Crystal & Symmetry & Method & Formation energy [eV/atom] \\
\hline
orthorhombic Er3GaS6 & Pnnm & r2SCAN & -1.96 \\